First-principles data

Task: estimate the HSE06 ΔSCF on r²SCAN+rVV10 geometries result for a Ta atom (in C6H19N3OTa; bonded to 3 N and O, and to O of the surface) of the adsorbed product of the step O-Ta(NMe2)4* + H2O → O-Ta(NMe2)3(OH)* + HNMe2 (earlier: Ta(NMe2)5 binds at O-H and loses NMe2 as HNMe2) on α-cristobalite SiO2(101) slab with single (Q3) silanols at a coverage of 4.9 nm⁻² (coverage 0.61 per nm²) (remark: its lab check passed, but had no case like this; its calibration, in a metal, may not carry over; the product may have lower forms; less sure for a transition metal in a compound).
Answer: core-level Ta 4f7/2 binding energy (from the vacuum level of the adsorbate-free surface, calibrated to one measured line) 30.72 eV